TS2 for Ga–N cleavage in Ga(OH)F(H₂O)-NHGa(OH)₂(H₂O) (GaN cluster model) by HF + H₃O⁺ in water, 3 further explicit waters, etchant at 1 mol/L, its parts already together, a path on which the metal first binds the new group; at this point: Ga-N breaks and H transfer; ωB97M-V/SMD//B3LYP-D4; Wiberg bond index of the Ga–N bond to the leaving group 0.12; IAO charge on the central Ga atom 1.42 e; IAO charge q(N) of the leaving atom -0.98 e